DFT results

HfCl₄ adsorbed at aminated monoclinic HfO₂(001) (bridging NH₂: 3.8 nm⁻², bridging OH: 3.8 nm⁻²), molecular adsorption, coverage 0.95 nm⁻²
functional: RPA+rSE@PBEsol//r²SCAN+rVV10
remark: not checked against measurements; the surface is metastable, as it has a lower form
E_ads (negative for stable adsorption): -2.46 eV

pristine Mo(110), ordered monolayer of the carboxylic acid C3H6O2 (R-COOH → RCOO* + ½ H2, R = ethyl), 4.09 × 10¹⁴ molecules/cm², 2 per cell
functional: rev-vdW-DF2
remark: a carboxylate has bent over, and binds through its carbon too
number of adsorbate–surface bonds averaged over the molecules: 6 per molecule
mean O_ads–Mo_surf bond length: 2.18 Å
mean C_ads–Mo_surf bond length: 2.43 Å

two-atom system of uncharged Cr and Ge in free space, lowest-energy state found, with respect to the isolated atoms
functional: scalar-relativistic PBE0
remark: not checked against measurements
interatomic potential energy U(r) at r = 0.25 Å: 8205.2 eV
interatomic potential energy U(r) at r = 0.3 Å: 5327.2 eV
interatomic potential energy U(r) at r = 0.35 Å: 3662.3 eV
interatomic potential energy U(r) at r = 0.4 Å: 2554.9 eV
interatomic potential energy U(r) at r = 0.45 Å: 1764.4 eV
interatomic potential energy U(r) at r = 0.5 Å: 1249.4 eV

N_O defect in a-In-Ga-Zn-O with a cation ratio of In:Ga:Zn = 5:1:6, at the position of a host O atom formerly bound to In (2.14 Å), In (2.20 Å) and In (2.21 Å)
functional: HSE06
remark: a learned potential made the glass; not checked against measurements, and a related check on crystals missed; the RPA puts such levels lower in energy; one site in one model
transition level ε(1+/1-) measured down from the CBM: 0.21 eV